compound; space group; theory; result; experiment
CaLa₂C; #164; r²SCAN; "volumetric mass density 4.30 g cm⁻³; E_coh per atom 4.53 eV atom⁻¹"; -
wurtz-stannite Ag₂CdGeS₄; -; r2SCAN+rVV10; "volumetric mass density 4.86 g cm⁻³; E_hull (compound itself excluded from the hull) -9 meV per atom; E_coh per atom 3.43 eV atom⁻¹"; density 4.8334 g/cm³ (orthorhombic, Pmn2_1, X-ray density)
Hg3ZnTe4; I-42m; r2SCAN+rVV10; "volumetric mass density 7.43 g cm⁻³; E_hull (compound itself excluded from the hull) 4 meV per atom; E_coh per atom 1.99 eV atom⁻¹; density of states at the Fermi level 0.00 per eV per atom"; -
MgAgHg; I4mm; r²SCAN; "volumetric mass density 9.66 g cm⁻³; E_hull (compound itself excluded from the hull) -7 meV per atom; E_coh per atom 1.85 eV atom⁻¹; density of states at the Fermi level 0.26 per eV per atom"; -
AgZnGaSe3; C222; r2SCAN+rVV10; "volumetric mass density 5.59 g cm⁻³; E_hull (compound itself excluded from the hull) 31 meV per atom; E_coh per atom 3.25 eV atom⁻¹"; -
Ba₇GeTa₁₆O₄₈; #157; GGA-PBEsol; "volumetric mass density 7.04 g cm⁻³; E_hull (compound itself excluded from the hull) 28 meV per atom"; -
ordered HgTe₀.₇₅S₀.₂₅; #115; r²SCAN; "volumetric mass density 7.68 g cm⁻³; E_hull (compound itself excluded from the hull) 28 meV per atom; E_coh per atom 1.63 eV atom⁻¹; density of states at the Fermi level 0.01 per eV per atom"; -
ZrNbB₃; #63; r²SCAN; "volumetric mass density 6.70 g cm⁻³; E_hull (compound itself excluded from the hull) 25 meV per atom; E_coh per atom 7.09 eV atom⁻¹; density of states at the Fermi level 0.15 per eV per atom"; -
Ti₃Nb₂MoB₄; #10; r²SCAN; "volumetric mass density 6.52 g cm⁻³; E_hull (compound itself excluded from the hull) 22 meV per atom; E_coh per atom 6.44 eV atom⁻¹; density of states at the Fermi level 0.52 per eV per atom"; -
PtTl; #194; r2SCAN+rVV10; "volumetric mass density 15.53 g cm⁻³; E_hull (compound itself excluded from the hull) -29 meV per atom; E_coh per atom 4.41 eV atom⁻¹; density of states at the Fermi level 0.31 per eV per atom"; -
Nb₂Cr₂C₃; #12; r2SCAN+rVV10; "volumetric mass density 7.00 g cm⁻³; E_hull (compound itself excluded from the hull) 0 meV per atom; E_coh per atom 6.71 eV atom⁻¹; density of states at the Fermi level 0.30 per eV per atom"; -
Tb₂Er₃Si₄; #14; r²SCAN; "volumetric mass density 7.58 g cm⁻³; E_hull (compound itself excluded from the hull) 3 meV per atom; density of states at the Fermi level 0.63 per eV per atom"; -
HfMoO₄; #12; r2SCAN+U; "volumetric mass density 7.72 g cm⁻³; E_hull (compound itself excluded from the hull) 56 meV per atom"; -
RbNdO₂; #166; r²SCAN; "volumetric mass density 5.75 g cm⁻³; E_hull (compound itself excluded from the hull) -109 meV per atom"; -
ZrTiSi2; Pmn21; r²SCAN; "volumetric mass density 5.00 g cm⁻³; E_hull (compound itself excluded from the hull) 20 meV per atom; E_coh per atom 5.80 eV atom⁻¹; density of states at the Fermi level 0.24 per eV per atom"; -
Ba2YBiO6; R-3; r²SCAN; "volumetric mass density 7.00 g cm⁻³; E_hull (compound itself excluded from the hull) -92 meV per atom; E_coh per atom 5.43 eV atom⁻¹"; -